Simulation summary

1. PdHf11N16 [P2]: r²SCANh calculated bandgap energy 0.8 eV
2. Li5Mg2Cd2ZnTe5Br5 [Pmm2]: r²SCAN calculated bandgap energy 2.1 eV
3. RbYU2O8 [R-3m]: r²SCAN Wulff-averaged surface energy 0.57 J/m2, surface area fraction of the dominant form on the equilibrium crystal shape 74 %, flatness of the Wulff construction 1, elongation of the equilibrium crystal habit 1, equilibrium morphology sphericity 0.85, formation energy of a 5-nanometer particle -3.267 eV atom⁻¹
4. Ir2GeSb [P21/m], (013) surface: r²SCAN work function 4.8 eV
5. ZnInAsSe [Pmn21]: HSE06 calculated lowest direct bandgap 1.03 eV, calculated energy gap including spin-orbit interaction 0.98 eV
6. Nb2PSe2 [R3m]: r²SCAN (remark: the magnetic order is undecided) maximum local magnetic moment 0.07 Bohr magnetons, saturation magnetization 0.04 T, abs((N_↑ − N_↓)/(N_↑ + N_↓)) at EF 43 %, energetic preference for ferromagnetism over the lowest-lying alternative ordering 0.0 meV per magnetic atom
7. PbLa6O4(PO4)4 [P-1]: r²SCAN shear modulus 42 GPa, Young's modulus (Y) 109 GPa
8. olivine-type Mg2SiS4 [Pnma], start: r²SCAN: G0W0@r²SCAN lowest direct QP gap from one-shot GW starting from r2SCAN 4.93 eV, Eg,dir − Eg (G0W0 on r2SCAN) 0.00 eV
9. KMg4Te4I [P213]: r²SCAN+rVV10 formation energy per atom -1.1 eV atom⁻¹
10. Ta3Ag [C2/m]: PBEsol ρ 15.50 g/cm^3, formation energy ΔEcp relative to the most competing phases 59 meV per atom, D(EF) 0.97 per eV per atom
11. Lu2MgPd2 [P4/mbm]: r²SCAN ρ 9.28 g/cm^3, formation energy ΔEcp relative to the most competing phases 2 meV per atom, cohesive energy Ec 4.50 eV atom⁻¹, D(EF) 0.62 per eV per atom
12. Hf4AsN4Te [P-3m1]: r²SCAN bulk modulus 152 GPa